Simulation summary

CdRbKCl2Br2 in Cmcm was studied in HSEsol (remark: doubtful: it includes the strain energy of another functional's geometry), where its excess enthalpy over a mechanical mixture of I4/mmm Rb2CdCl2Br2 and I4/mmm K2CdCl2Br2 equals 1.046 meV/atom. Cd2RbK3Cl4Br4 in Amm2 was studied in vdW-DF-cx (remark: doubtful: it includes the strain energy of another functional's geometry), where its excess enthalpy over a mechanical mixture of I4/mmm Rb2CdCl2Br2 and I4/mmm K2CdCl2Br2 equals 0.642 meV/atom.